At the r²SCAN level, Al4HfTiO10 (Amm2) shows a density of 4.844 g/cc, a mean distance to the closest neighbouring atom of 1.863 angstrom, an a-axis lattice constant of 9.951 angstrom, a unit cell dimension b of 3.609 angstrom, a unit-cell parameter c of 9.437 angstrom and an average bond length from Ti to its 6 closest atoms of 1.979 angstrom.
At the HSE06 level, Hf2ZrN (Immm) (remark: doubtful: it includes the strain energy of another functional's geometry) shows a formation energy of -0.94 eV per atom.
At the HSE06 level, HfTi2Ga (Pmmm) shows a frequency of the lowest Γ-point optical mode (negative values denote imaginary frequencies) of 123.3 cm^-1.
According to PBEsol, ordered Sn0.5Ge0.5S (Cm) has a frequency of the lowest Γ-point optical mode (negative values denote imaginary frequencies) of 55.82 cm^-1.